DFT results

Mn₂FeRh₂CoAl₂ (space group P4̄m2, tetragonal) was studied in DFT-PBEsol, where its lowest ω_opt(Γ) (< 0 if imaginary) equals 123.0 1/cm. Zr8Pt4Zn3Hg (space group Immm) was studied in r2SCAN-L, where its electronic DOS in a window of about ±0.4 eV centered on the Fermi energy equals 0.945 states/eV per atom. HfFe₄Ag (space group F4̄3m, cubic) was studied in DFT-HSE06, where its calculated Eg equals 0.00 eV. Al₃BiTe₂ (space group I4/mmm, tetragonal) was studied in DFT-HSE06, where its calculated Eg equals 0.00 eV.